With LAK on r2SCAN geometries, we obtain for Si3Ge (P-4m2) with 4.17% of the Si atoms replaced by P (1.5×10²¹ cm⁻³) (ordered alloy, periodic array of neutral dopants, site beside 4 Si, at the undoped r2SCAN lattice, site symmetry -42m, no spin-orbit coupling) (remark: not checked against measurements; another form is close in energy, and other methods may prefer it) a Fermi energy measured from the bottom of the conduction band for rigid filling of the undoped host bands with as many electrons of 0.499 eV and a Fermi-level DOS of the undoped crystal in the rigid-band approximation (RBA) at the same electron density n of 7.3e+21 per eV per cm³. Calculations on Cl-doped SnO2 (P42/mnm, 2.08% of O sites substituted, 1.1×10²¹ cm⁻³) (periodic dopants (q = 0, site sym. mm2), undoped r2SCAN cell, w/o SOC) with TASK on r2SCAN geometries (remark: not checked against measurements; another form is close in energy, and other methods may prefer it) yield an electron Fermi energy referenced to the conduction band edge of 1.204 eV. Calculations on the 3C polytype of SiC (F-43m) with antimony substituting for 3.12% of the silicon at a dopant density of 1.5×10²¹ cm⁻³ (neutral dopants on a regular lattice, r2SCAN cell of the dopant-free crystal, SOC off) with HSE06 on r2SCAN geometries (remark: not checked against measurements) yield an electron Fermi energy referenced to the conduction band edge of 0.659 eV. Calculations on Si (Fd-3m) with Sb on 0.463% of the Si sites (2.3×10²⁰ cm⁻³) (periodic array of neutral dopants, at the undoped r2SCAN lattice, no spin-orbit coupling) with DFT-r2SCAN (remark: not checked against measurements) yield a penetration of the Fermi level into the conduction band of the impurity-free host with as many electrons in a uniform positive background of 0.120 eV.